Calculated properties

Experiment gives Cl2 O1 W1 (monoclinic) a density of 5.92 g/cm³. At the r2SCAN+U level, Cl2 O1 W1 in P42/mcm, No. 132 shows a D_calc of 5.18 g/cm³ and a formation energy ΔEcp relative to the most competing phases of 78 meV atom⁻¹.

At the DFT (PBE) level, B6 Ni1 Sc2 in P2/m, No. 10 shows a shear modulus G of 153 GPa and a Young's modulus of 367 GPa.

At the r2SCAN meta-GGA level, Cs3 Cu1 Fe1 O4 in C2/c, No. 15 shows a D_calc of 5.22 g/cm³ and an atomisation energy per atom of 3.85 eV per atom.

According to r2SCAN meta-GGA, Ni5SnSiP3 in Cmc21 has a volume per atom of 13 A^3/atom.

At the r2SCAN meta-GGA level, Mn1 Ni1 S2 in P3m1, No. 156 shows a calculated band gap of 0.2 eV.

At the DFT (PBE) level, Ba1 Cl6 Cr2 in Cmcm, No. 63 shows an E_form of -1.5 eV per atom.

According to r2SCAN meta-GGA, Ga1 Li1 Si1 in P63mc, No. 186 has a net magnetization of 0.0 μB per atom.

At the r2SCAN meta-GGA level, Ag1 H1 S1 in P41, No. 76 shows an E_form of -0.1 eV per atom.

At the r2SCAN+rVV10 level, I1 O1 Rb3 in Pm-3m, No. 221 shows a D_calc of 3.95 g/cm³ and an atomisation energy per atom of 2.75 eV per atom.

According to HSE06 hybrid DFT, Cs2CdIBr3 in P21/m has a calculated Eg^dir of 4.36 eV.

At the DFT-LDA level, B4 Ti1 Y1 in P6/mmm, No. 191 (compare: mixture) shows a LDA equilibrium volume of 9.72 A^3/atom and a LDA formation energy of -0.873 eV per atom.

Experiment gives Fe1 Te1 (P4/nmm) an ordered moment of 2 μB (for Fe, approximate value, slight excess Fe, neutron diffraction). At the r2SCAN meta-GGA level, Fe1 Te1 in P42/mmc, No. 131 shows a highest magnetic moment on any atom of 3.28 μB, a Js of 0.00 T, an abs((N_↑ − N_↓)/(N_↑ + N_↓)) at EF of 0.0 % and an energy advantage of parallel spin alignment over the best alternative arrangement of -103.4 meV per magnetic atom.

At the r2SCAN+U level, Ac3 Fe4 La1 O12 in C2/m, No. 12 shows an E_form of -2.8 eV per atom.

According to r2SCAN meta-GGA, C1 Ca1 Co3 in Pm-3m, No. 221 has an E_form of 0.2 eV per atom.

According to DFT (HSE06), AgMnO2 in C2/m (start: HSE06) has a HSE06 starting-point band gap for G0W0 of 2.37 eV.

According to G0W0 with the Bethe-Salpeter equation (from r2SCAN), Sc2O2(SO4) in I-42m has an energy of the lowest-lying direct excitonic state at the G₀W₀+BSE level of 6.53 eV and a calculated Eb of the optical-gap exciton of 0.66 eV.